12442-type As$_{4}$Ca$_{2}$F$_{2}$Fe$_{4}$K by r²SCAN (remark: metallic, and in good metals electrons carry most of the heat) -> Pugh ratio (K/G) 1.70, longitudinal sound velocity 4.43 km/s, transverse speed of sound 2.55 km/s, average elastic wave velocity v$_{m}$ 2.83 km/s, Debye temperature T$_{D}$ 319 K, minimum lattice thermal conductivity 0.76 W/mK
PrOs2 (P63/mmc) by r²SCAN (remark: metallic, and in good metals electrons carry most of the heat) -> Pugh ratio (K/G) 5.86, longitudinal sound velocity 4.05 km/s, transverse speed of sound 1.51 km/s, average elastic wave velocity v$_{m}$ 1.71 km/s, Debye temperature T$_{D}$ 191 K, minimum lattice thermal conductivity 0.55 W/mK
orthorhombic AlTaZn (Amm2) by r²SCAN (remark: metallic, and in good metals electrons carry most of the heat) -> Pugh ratio (K/G) 1.43, longitudinal sound velocity 5.67 km/s, transverse speed of sound 3.41 km/s, average elastic wave velocity v$_{m}$ 3.78 km/s, Debye temperature T$_{D}$ 456 K, minimum lattice thermal conductivity 1.1 W/mK
orthorhombic Fe$_{2}$O$_{5}$Sr$_{2}$ (Ima2) by r2SCAN+U -> Pugh ratio (K/G) 2.23, longitudinal sound velocity 6.40 km/s, transverse speed of sound 3.39 km/s, average elastic wave velocity v$_{m}$ 3.79 km/s, Debye temperature T$_{D}$ 472 K, minimum lattice thermal conductivity 1.3 W/mK
monoclinic ordered Sr$_{0.2}$Ca$_{0.8}$Se (C2/m) by r2SCAN+rVV10 -> Pugh ratio (K/G) 1.47, longitudinal sound velocity 4.99 km/s, transverse speed of sound 2.98 km/s, average elastic wave velocity v$_{m}$ 3.30 km/s, Debye temperature T$_{D}$ 329 K, minimum lattice thermal conductivity 0.68 W/mK
monoclinic CuS$_{2}$Sc$_{6}$Se$_{3}$ (C2/m) by r²SCAN (remark: metallic, and in good metals electrons carry most of the heat) -> Pugh ratio (K/G) 1.55, longitudinal sound velocity 5.90 km/s, transverse speed of sound 3.47 km/s, average elastic wave velocity v$_{m}$ 3.85 km/s, Debye temperature T$_{D}$ 427 K, minimum lattice thermal conductivity 0.99 W/mK
monoclinic Ba$_{2}$Pd$_{2}$Sn (C2/c) by r²SCAN (remark: metallic, and in good metals electrons carry most of the heat) -> Pugh ratio (K/G) 2.63, longitudinal sound velocity 3.17 km/s, transverse speed of sound 1.59 km/s, average elastic wave velocity v$_{m}$ 1.79 km/s, Debye temperature T$_{D}$ 175 K, minimum lattice thermal conductivity 0.38 W/mK
triclinic C$_{12}$H$_{24}$CdCl$_{6}$N$_{4}$O$_{2}$ (P$\bar{1}$) by r2SCAN+rVV10 -> Pugh ratio (K/G) 2.83, longitudinal sound velocity 3.96 km/s, transverse speed of sound 1.94 km/s, average elastic wave velocity v$_{m}$ 2.18 km/s, Debye temperature T$_{D}$ 297 K, minimum lattice thermal conductivity 0.92 W/mK
rhombohedral AgRh$_{2}$Sc$_{4}$ (R$\bar{3}$m) by r²SCAN (remark: metallic, and in good metals electrons carry most of the heat) -> Pugh ratio (K/G) 3.19, longitudinal sound velocity 4.96 km/s, transverse speed of sound 2.33 km/s, average elastic wave velocity v$_{m}$ 2.62 km/s, Debye temperature T$_{D}$ 291 K, minimum lattice thermal conductivity 0.74 W/mK
orthorhombic F$_{8}$Li$_{4}$U (Pnma) by r2SCAN+U -> Pugh ratio (K/G) 1.87, longitudinal sound velocity 4.59 km/s, transverse speed of sound 2.56 km/s, average elastic wave velocity v$_{m}$ 2.85 km/s, Debye temperature T$_{D}$ 384 K, minimum lattice thermal conductivity 1.1 W/mK
tetragonal Cl$_{4}$STl$_{6}$ (P4/mnc) by r2SCAN+rVV10 -> Pugh ratio (K/G) 2.20, longitudinal sound velocity 2.24 km/s, transverse speed of sound 1.19 km/s, average elastic wave velocity v$_{m}$ 1.33 km/s, Debye temperature T$_{D}$ 129 K, minimum lattice thermal conductivity 0.27 W/mK
rhombohedral Co$_{4}$FeGa$_{2}$Mn (R$\bar{3}$m) by r²SCAN (remark: metallic, and in good metals electrons carry most of the heat) -> Pugh ratio (K/G) 1.91, longitudinal sound velocity 6.02 km/s, transverse speed of sound 3.34 km/s, average elastic wave velocity v$_{m}$ 3.72 km/s, Debye temperature T$_{D}$ 492 K, minimum lattice thermal conductivity 1.4 W/mK